DFT results

bare rutile TiO2(110), ordered monolayer of the thiol C11H25NS (R-SH → RS* + H*, R = 11-aminoundecyl, H* on a surface anion), molecules packed at 2.61 per nm², 1 to a cell / BEEF-vdW on rev-vdW-DF2 geometries (remark: not checked against measurements; sensitive to the slab's thickness) / reaction energy per molecule (from the uncoated surface and the gas, negative if favourable) -1.15 eV
unmodified nickel (111), ordered monolayer of the thiol C12H26S (R-SH → RS* + ½ H2, R = dodecyl), molecules packed at 3.85 per nm², 1 to a cell / r2SCAN+rVV10 on rev-vdW-DF2 geometries (remark: not checked against measurements) / reaction energy per molecule (from the uncoated surface and the gas, negative if favourable) -2.75 eV / work function of the uncoated surface 5.00 eV
unmodified aluminum (111), ordered monolayer of the alcohol C18H38O (R-OH → RO* + ½ H2, R = octadecyl), molecules packed at 3.63 per nm², 1 to a cell / rev-vdW-DF2 (remark: not checked against measurements; a thicker slab binds a little more weakly) / reaction energy per molecule (from the uncoated surface and the gas, negative if favourable) -2.62 eV / reaction energy per area (from the uncoated surface and the gas, negative if favourable) -9.5 eV/nm²
bare tetragonal SrTiO3(001), TiO2-ended, ordered monolayer of the amine C8H19N (R-NH2 → RNH2*, R = octyl), molecules packed at 4.95 per nm², 3 to a cell / optB88-vdW on rev-vdW-DF2 geometries (remark: not checked against measurements) / reaction energy per molecule (from the uncoated surface and the gas, negative if favourable) -1.97 eV
unmodified titanium (0001), ordered monolayer of the amine C6H7N (R-NH2 → RNH2*, R = phenyl), molecules packed at 4.49 per nm², 2 to a cell / rev-vdW-DF2 (remark: not checked against measurements; r2SCAN+rVV10's magnetism here may be an artefact; not every molecule is bonded to the surface; a ring has leant over, and binds through its carbons; without spin, though the layer may be magnetic) / reaction energy per molecule (from the uncoated surface and the gas, negative if favourable) -2.12 eV / reaction energy per area (from the uncoated surface and the gas, negative if favourable) -9.5 eV/nm²
bare GaN(10-10), ordered monolayer of the carboxylic acid C7H5F9O2 (R-COOH → RCOO* + H*, R = 1H,1H,2H,2H-perfluorohexyl, H* on a surface anion), 3.04 molecules per nm², 1 per cell / r2SCAN+rVV10 on rev-vdW-DF2 geometries (remark: not checked against measurements) / reaction energy per molecule (from the uncoated surface and the gas, negative if favourable) -4.35 eV
bare β-Ga2O3(010), ordered monolayer of the thiol C10H5F17S (R-SH → RS* + H*, R = 1H,1H,2H,2H-perfluorodecyl, H* on a surface anion), 2.91 molecules per nm², 2 per cell / BEEF-vdW on rev-vdW-DF2 geometries (remark: not checked against measurements; the uncoated surface has a lower, rebuilt form) / reaction energy per molecule (from the uncoated surface and the gas, negative if favourable) -2.83 eV
unmodified rhodium (111), ordered monolayer of the amine C6H7N (R-NH2 → RNH2*, R = phenyl), molecules packed at 4.02 per nm², 2 to a cell / optB88-vdW on rev-vdW-DF2 geometries (remark: not checked against measurements) / reaction energy per molecule (from the uncoated surface and the gas, negative if favourable) -1.30 eV
unmodified platinum (111), ordered monolayer of the thiol C2H6S (R-SH → RS* + ½ H2, R = ethyl), molecules packed at 5 per nm², 1 to a cell / rev-vdW-DF2 (remark: not checked against measurements) / reaction energy per molecule (from the uncoated surface and the gas, negative if favourable) -1.57 eV / reaction energy per area (from the uncoated surface and the gas, negative if favourable) -7.9 eV/nm² / work function of the uncoated surface 5.99 eV
bare rutile SnO2(110), ordered monolayer of the thiol C7H8S (R-SH → RS* + H*, R = benzyl, H* on a surface anion), 2.33 molecules per nm², 1 per cell / r2SCAN+rVV10 on rev-vdW-DF2 geometries (remark: not checked against measurements; sensitive to the slab's thickness) / reaction energy per molecule (from the uncoated surface and the gas, negative if favourable) -2.52 eV
(001) face of bare monoclinic ZrO2, ordered monolayer of the phosphonic acid C8H19O3P (R-PO(OH)2 → RPO3H* + H*, R = octyl, H* on a surface anion), molecules packed at 2.48 per nm², 2 to a cell / r2SCAN+rVV10 on rev-vdW-DF2 geometries (remark: not checked against measurements; the surface may rebuild to a lower form; protons moved, so the layer isn't quite the equation's product; includes a rearrangement of the surface) / reaction energy per molecule (from the uncoated surface and the gas, negative if favourable) -4.53 eV
pristine (10-10) face of AlN, ordered monolayer of the sulfonic acid C12H26O3S (R-SO3H → RSO3* + H*, R = dodecyl, H* on a surface anion), molecules packed at 3.24 per nm², 1 to a cell / r2SCAN+rVV10 on rev-vdW-DF2 geometries (remark: not checked against measurements) / reaction energy per molecule (from the uncoated surface and the gas, negative if favourable) -6.16 eV
bare Au(111), ordered monolayer of the alcohol C10H5F17O (R-OH → RO* + ½ H2, R = 1H,1H,2H,2H-perfluorodecyl), 3.43 molecules per nm², 1 per cell / BEEF-vdW on rev-vdW-DF2 geometries (remark: not checked against measurements; without the herringbone reconstruction) / reaction energy per molecule (from the uncoated surface and the gas, negative if favourable) 0.31 eV / work function of the uncoated surface 5.37 eV
(111) face of Si with one Si–H bond per top-layer atom, ordered monolayer of the alkene C8H7F9 (Si-H* + R-CH=CH2 → Si-CH2CH2R*, R = 1H,1H,2H,2H-perfluorohexyl), molecules packed at 3.13 per nm², 2 to a cell / BEEF-vdW on rev-vdW-DF2 geometries (remark: not checked against measurements) / reaction energy per molecule (from the uncoated surface and the gas, negative if favourable) -1.67 eV
bare rutile GeO2(110), ordered monolayer of the thiol C8H18S (R-SH → RS* + H*, R = octyl, H* on a surface anion), molecules packed at 2.8 per nm², 1 to a cell / optB88-vdW on rev-vdW-DF2 geometries (remark: not checked against measurements; sensitive to the slab's thickness) / reaction energy per molecule (from the uncoated surface and the gas, negative if favourable) -2.36 eV
bare W(110), ordered monolayer of the phosphonic acid C6H2F5O3P (R-PO(OH)2 → RPO3H* + ½ H2, R = pentafluorophenyl), 3.54 molecules per nm², 2 per cell / BEEF-vdW on rev-vdW-DF2 geometries (remark: not checked against measurements) / reaction energy per molecule (from the uncoated surface and the gas, negative if favourable) -2.58 eV / work function of the uncoated surface 5.07 eV
pristine (100) face of MgO, ordered monolayer of the thiol C18H38S (R-SH → RS* + H*, R = octadecyl, H* on a surface anion), molecules packed at 3.79 per nm², 1 to a cell / rev-vdW-DF2 (remark: not checked against measurements; protons moved, so the layer isn't quite the equation's product) / reaction energy per molecule (from the uncoated surface and the gas, negative if favourable) -1.93 eV / reaction energy per area (from the uncoated surface and the gas, negative if favourable) -7.3 eV/nm²
unmodified iridium (111), ordered monolayer of the carboxylic acid C8H8O2 (R-COOH → RCOO* + ½ H2, R = benzyl), molecules packed at 5.24 per nm², 2 to a cell / r2SCAN+rVV10 on rev-vdW-DF2 geometries (remark: not checked against measurements; a thicker slab probably binds a little more strongly) / reaction energy per molecule (from the uncoated surface and the gas, negative if favourable) -1.22 eV
bare Cu2O(111), ordered monolayer of the carboxylic acid C12H25NO2 (R-COOH → RCOO* + H*, R = 11-aminoundecyl, H* on a surface anion), 3.23 molecules per nm², 1 per cell / BEEF-vdW on rev-vdW-DF2 geometries (remark: not checked against measurements; a non-stoichiometric surface may be more stable; protons moved, so the layer isn't quite the equation's product; includes a rearrangement of the surface) / reaction energy per molecule (from the uncoated surface and the gas, negative if favourable) -2.12 eV
pristine (100) face of TiN, ordered monolayer of the phosphonic acid C12H24F3O3P (R-PO(OH)2 → RPO3H* + ½ H2, R = 12,12,12-trifluorododecyl), molecules packed at 4.48 per nm², 2 to a cell / BEEF-vdW on rev-vdW-DF2 geometries (remark: not checked against measurements) / reaction energy per molecule (from the uncoated surface and the gas, negative if favourable) -3.37 eV / work function of the uncoated surface 3.14 eV
clean wz-ZnO(10-10) surface, ordered monolayer of the thiol C6HF5S (R-SH → RS* + H*, R = pentafluorophenyl, H* on a surface anion), molecules packed at 2.98 per nm², 1 to a cell / r2SCAN+rVV10 on rev-vdW-DF2 geometries (remark: not checked against measurements) / reaction energy per molecule (from the uncoated surface and the gas, negative if favourable) -2.53 eV
adsorbate-free hexagonal-phase La2O3(0001), ordered monolayer of the thiol C18H38S (R-SH → RS* + H*, R = octadecyl, H* on a surface anion), molecules packed at 4.99 per nm², 2 to a cell / r2SCAN+rVV10 on rev-vdW-DF2 geometries (remark: not checked against measurements; includes a rearrangement of the surface) / reaction energy per molecule (from the uncoated surface and the gas, negative if favourable) -2.28 eV
bare RuAl(110), ordered monolayer of the sulfonic acid C8H18O3S (R-SO3H → RSO3* + ½ H2, R = octyl), 3.99 molecules per nm², 1 per cell / optB88-vdW on rev-vdW-DF2 geometries (remark: not checked against measurements; r2SCAN+rVV10's magnetism here may be an artefact) / reaction energy per molecule (from the uncoated surface and the gas, negative if favourable) -2.59 eV
unmodified palladium (111), ordered monolayer of the amine C6H7N (R-NH2 → RNH2*, R = phenyl), molecules packed at 5.09 per nm², 2 to a cell / r2SCAN+rVV10 on rev-vdW-DF2 geometries (remark: not checked against measurements; r2SCAN+rVV10's magnetism here may be an artefact; not every molecule is bonded to the surface; without spin, though the layer may be magnetic) / reaction energy per molecule (from the uncoated surface and the gas, negative if favourable) -1.14 eV
bare Cu(100), ordered monolayer of the carboxylic acid C12H22O2 (R-COOH → RCOO* + ½ H2, R = undec-10-enyl), 3.94 molecules per nm², 1 per cell / BEEF-vdW on rev-vdW-DF2 geometries (remark: not checked against measurements) / reaction energy per molecule (from the uncoated surface and the gas, negative if favourable) -1.22 eV / work function of the uncoated surface 4.77 eV
unmodified tantalum (110), ordered monolayer of the phosphonic acid C7H9O3P (R-PO(OH)2 → RPO3H* + ½ H2, R = benzyl), molecules packed at 4.35 per nm², 2 to a cell / optB88-vdW on rev-vdW-DF2 geometries (remark: not checked against measurements) / reaction energy per molecule (from the uncoated surface and the gas, negative if favourable) -3.70 eV
4H-SiC(0001), with one OH on each top Si atom, ordered monolayer of the silanetriol C6H8O3Si (O-H* + R-Si(OH)3 → O-Si(OH)2R* + H2O, R = phenyl), 3.49 molecules per nm², 2 per cell / r2SCAN+rVV10 on rev-vdW-DF2 geometries (remark: not checked against measurements; on the hexagonally stacked one of this polytype's two terraces; the silanes aren't cross-linked) / reaction energy per molecule (from the uncoated surface and the gas, negative if favourable) -0.64 eV
bare α-Al2O3(1-102), ordered monolayer of the thiol C12H26S (R-SH → RS* + H*, R = dodecyl, H* on a surface anion), 2.74 molecules per nm², 2 per cell / r2SCAN+rVV10 on rev-vdW-DF2 geometries (remark: not checked against measurements) / reaction energy per molecule (from the uncoated surface and the gas, negative if favourable) -2.31 eV
bare CoSi2(111), ending in a Si-Co-Si trilayer, ordered monolayer of the thiol C8H18S (R-SH → RS* + ½ H2, R = octyl), molecules packed at 4.1 per nm², 2 to a cell / rev-vdW-DF2 (remark: not checked against measurements) / reaction energy per molecule (from the uncoated surface and the gas, negative if favourable) -1.90 eV / reaction energy per area (from the uncoated surface and the gas, negative if favourable) -7.8 eV/nm² / work function of the uncoated surface 5.32 eV
unmodified silver (111), ordered monolayer of the phosphonic acid C6H7O3P (R-PO(OH)2 → RPO3* + H2, R = phenyl), molecules packed at 4.63 per nm², 2 to a cell / r2SCAN+rVV10 on rev-vdW-DF2 geometries (remark: not checked against measurements) / reaction energy per molecule (from the uncoated surface and the gas, negative if favourable) -0.34 eV / work function of the uncoated surface 4.53 eV
bare WC(0001), ending in W, ordered monolayer of the thiol C10H5F17S (R-SH → RS* + ½ H2, R = 1H,1H,2H,2H-perfluorodecyl), 2.73 molecules per nm², 1 per cell / BEEF-vdW on rev-vdW-DF2 geometries (remark: not checked against measurements) / reaction energy per molecule (from the uncoated surface and the gas, negative if favourable) -3.01 eV / work function of the uncoated surface 5.09 eV
unmodified cobalt (0001), ordered monolayer of the phosphonic acid C10H6F17O3P (R-PO(OH)2 → RPO3* + H2, R = 1H,1H,2H,2H-perfluorodecyl), molecules packed at 2.72 per nm², 1 to a cell / rev-vdW-DF2 (remark: not checked against measurements) / reaction energy per molecule (from the uncoated surface and the gas, negative if favourable) -1.91 eV / reaction energy per area (from the uncoated surface and the gas, negative if favourable) -5.2 eV/nm² / work function of the uncoated surface 5.23 eV